Calculated properties

rhombohedral BaTiO3 (space group R3m), Ca on Ba's site, in the growth that favours it most, with chemical potentials relative to the elements of -5.34 eV for Ca and -5.15 eV for Ba; r2SCAN with HSE06 band edges (remark: not checked against measurements); formation energy at the VBM for charge state +2: -0.70 eV; formation energy at the VBM for charge state 0: 0.52 eV; midgap formation energy: 0.52 eV
Ga7AlAs8 (space group F-43m), Li on Al's site, an ordered alloy, in the growth that favours it most, with chemical potentials relative to the elements of -1.15 eV for Li and -1.23 eV for Al; r2SCAN with HSE06 band edges (remark: not checked against measurements); formation energy at the VBM for charge state -2: 2.50 eV; midgap formation energy: 1.02 eV
Pb2ZrTiO6 (space group R3m), Nb on Pb's site, on the 3a site with 9 O neighbours at a mean 2.77 Å, in the growth that favours it most, with chemical potentials relative to the elements of -4.46 eV for Nb and 0 eV for Pb; r2SCAN with HSE06 band edges (remark: not checked against measurements); formation energy at the VBM for charge state -1: 8.40 eV
cubic ordered In0.25Al0.75As (space group P-43m), Rh_Al, atomically ordered alloy, growth limit most favourable to defect formation, rhodium and aluminum chemical potentials of -1.3 and -1.03 eV, respectively, measured from the elements; r2SCAN with HSE06 band edges (remark: not checked against measurements); formation energy at the VBM for charge state +2: 1.91 eV; formation energy at the VBM for charge state 0: 2.69 eV; formation energy at the VBM for charge state -1: 3.90 eV; formation energy at the VBM for charge state -2: 5.74 eV; formation energy at the VBM for charge state -3: 8.37 eV; midgap formation energy: 2.69 eV
fluorite CaF2, Re_Ca, dopant-favourable growth limit, (Δμ_Re, Δμ_Ca) = (0, -6.83) eV with respect to the elements; r2SCAN with HSE06 band edges (remark: an unsure finite-size correction; not checked against measurements); formation energy at the VBM for charge state +4: -10.21 eV; formation energy at the VBM for charge state +3: -9.32 eV; formation energy at the VBM for charge state -3: 28.40 eV; formation energy at the VBM for charge state -4: 37.54 eV
orthorhombic ordered Mg0.5Zn0.5O (space group Pmc21), Ir_Zn, atomically ordered alloy, growth limit most favourable to defect formation, iridium and zinc chemical potentials of 0 and -1.86 eV, respectively, measured from the elements; r2SCAN with HSE06 band edges (remark: the host itself is unstable; the chemical potentials are unsure; the defect may not keep this charge in a larger cell; not checked against measurements); formation energy at the VBM for charge state -2: 11.93 eV
rhombohedral Bi2Te3 (space group R-3m), interstitial Zn, in the growth that favours it most, with chemical potentials relative to the elements of -0.62 eV for Zn; r2SCAN+rVV10 with HSE06 band edges (remark: a lower state may be missing; not checked against measurements); formation energy at the VBM for charge state +2: -0.20 eV; midgap formation energy: 0.64 eV
Al7BN8 (space group Cm), Fe on B's site, an ordered alloy, in the growth that favours it most, with chemical potentials relative to the elements of 0 eV for Fe and -1.72 eV for B; r2SCAN with HSE06 band edges (remark: the host itself is unstable; the chemical potentials are unsure; the defect may not keep this charge in a larger cell; an unsure finite-size correction; not checked against measurements); formation energy at the VBM for charge state +3: -1.65 eV
ceria (CeO2) (space group Fm-3m), Sr_Ce, dopant-favourable growth limit, (Δμ_Sr, Δμ_Ce) = (-4.96, -8.97) eV with respect to the elements; r2SCAN with HSE06 band edges (remark: not checked against measurements); formation energy at the VBM for charge state +2: 1.29 eV; formation energy at the VBM for charge state 0: 2.80 eV; formation energy at the VBM for charge state -2: 4.76 eV; midgap formation energy: 1.13 eV
paraguanajuatite (Bi2Se3), Ar_i, under the most favourable growth conditions for the dopant, Δμ_Ar = 0 eV relative to the elemental phase; r2SCAN+rVV10 with HSE06 band edges (remark: a lower state may be missing; the guest may have taken a host atom's site; not converged with the cell's size; not checked against measurements); formation energy at the VBM for charge state +2: 2.01 eV
monoclinic As2Se3 (space group C2/m), Li_i, under the most favourable growth conditions for the dopant, Δμ_Li = -2.15 eV relative to the elemental phase; r2SCAN+rVV10 with HSE06 band edges (remark: a lower state may be missing; not checked against measurements); formation energy at the VBM for charge state +1: -0.03 eV; midgap formation energy: 0.50 eV
alpha-As2Te3 (space group C2/m), Ag_i, under the most favourable growth conditions for the dopant, Δμ_Ag = -0.12 eV relative to the elemental phase; r2SCAN+rVV10 with HSE06 band edges (remark: a lower state may be missing; not checked against measurements); formation energy at the VBM for charge state +1: 0.21 eV; midgap formation energy: 0.59 eV
monoclinic ordered Sc0.125Al0.875N (space group Cm), Ir_Sc, atomically ordered alloy, growth limit most favourable to defect formation, iridium and scandium chemical potentials of 0 and -3.33 eV, respectively, measured from the elements; r2SCAN with HSE06 band edges (remark: the host itself is unstable; the chemical potentials are unsure; the defect may not keep this charge in a larger cell; an unsure finite-size correction; not checked against measurements); formation energy at the VBM for charge state +4: -0.12 eV
cubic ordered AlSb0.125As0.875 (space group F-43m), W_i, ordered alloy, at the chemical-potential limit that minimizes the defect formation energy, μ_W = 0 eV referenced to the element; r2SCAN with HSE06 band edges (remark: a lower state may be missing; an unsure finite-size correction; not checked against measurements); formation energy at the VBM for charge state +3: 2.90 eV
zinc-blende AlSb, Ba_Al, dopant-favourable growth limit, (Δμ_Ba, Δμ_Al) = (-2.43, -0.35) eV with respect to the elements; r2SCAN+rVV10 with HSE06 band edges (remark: not converged with the cell's size; not checked against measurements); formation energy at the VBM for charge state +1: 2.53 eV; formation energy at the VBM for charge state 0: 2.98 eV; formation energy at the VBM for charge state -1: 3.83 eV; midgap formation energy: 2.95 eV
cubic Sc2O3, La_Sc, Wyckoff 8a site with 6 O neighbours, mean distance 2.12 Å, under the most favourable growth conditions, Δμ_La = -7.85 eV and Δμ_Sc = -8.01 eV relative to the elemental phases; r2SCAN with HSE06 band edges (remark: not checked against measurements); formation energy at the VBM for charge state +2: 0.66 eV
luzonite Ga0.75Al0.25As, Mg_Al, atomically ordered alloy, growth limit most favourable to defect formation, magnesium and aluminum chemical potentials of -1.28 and -1.19 eV, respectively, measured from the elements; r2SCAN with HSE06 band edges (remark: not checked against measurements); formation energy at the VBM for charge state -1: 1.22 eV; midgap formation energy: 0.39 eV
zinc-blende BP (space group F-43m), Au on B's site, in the growth that favours it most, with chemical potentials relative to the elements of 0 eV for Au and -0.65 eV for B; r2SCAN with HSE06 band edges (remark: not converged with the cell's size; not checked against measurements); formation energy at the VBM for charge state +2: 3.62 eV; formation energy at the VBM for charge state +1: 3.74 eV; formation energy at the VBM for charge state 0: 4.44 eV; formation energy at the VBM for charge state -1: 5.73 eV; formation energy at the VBM for charge state -2: 8.18 eV; midgap formation energy: 4.44 eV
monoclinic HfO2 (space group P21/c), Fe_Hf, dopant-favourable growth limit, (Δμ_Fe, Δμ_Hf) = (-2.59, -9.21) eV with respect to the elements; r2SCAN with HSE06 band edges (remark: a lower state may be missing; not checked against measurements); formation energy at the VBM for charge state +4: 1.41 eV
cubic ordered Ga0.75Al0.25P (space group P-43m), Y_Al, atomically ordered alloy, growth limit most favourable to defect formation, yttrium and aluminum chemical potentials of -2.7 and -0.44 eV, respectively, measured from the elements; r2SCAN with HSE06 band edges (remark: the defect may not keep this charge in a larger cell; not checked against measurements); formation energy at the VBM for charge state -1: 5.13 eV
cubic BAs (space group F-43m), Sr on B's site, in the growth that favours it most, with chemical potentials relative to the elements of -2.88 eV for Sr and -0.24 eV for B; r2SCAN with HSE06 band edges (remark: not converged with the cell's size; not checked against measurements); formation energy at the VBM for charge state +1: 8.14 eV; formation energy at the VBM for charge state 0: 8.53 eV; formation energy at the VBM for charge state -1: 9.53 eV; midgap formation energy: 8.53 eV
cubic ordered In0.75Al0.25As (space group P-43m), Pd_In, atomically ordered alloy, growth limit most favourable to defect formation, palladium and indium chemical potentials of -0.78 and -0.57 eV, respectively, measured from the elements; r2SCAN+rVV10 with HSE06 band edges (remark: not checked against measurements); formation energy at the VBM for charge state +1: 1.98 eV; formation energy at the VBM for charge state -1: 2.77 eV; formation energy at the VBM for charge state -2: 4.04 eV; formation energy at the VBM for charge state -3: 5.73 eV
orthorhombic ZrPbO3, S_O, 4f site, 2 Zr at ⟨d⟩ = 2.05 Å, most favourable chemical-potential limit: Δμ(S) = -0.92 eV, Δμ(O) = -2.09 eV; r2SCAN with HSE06 band edges (remark: an unsure finite-size correction; a lower state may be missing; not checked against measurements); formation energy at the VBM for charge state +6: -4.16 eV
YAG (Al5Y3O12) (space group Ia-3d), Co_Y, dopant-favourable growth limit, (Δμ_Co, Δμ_Y) = (-1.77, -8.43) eV with respect to the elements; r2SCAN with HSE06 band edges (remark: not checked against measurements); formation energy at the VBM for charge state +2: 0.65 eV; formation energy at the VBM for charge state +1: 1.22 eV; formation energy at the VBM for charge state 0: 2.14 eV; formation energy at the VBM for charge state -1: 4.36 eV; formation energy at the VBM for charge state -2: 10.05 eV; midgap formation energy: 1.24 eV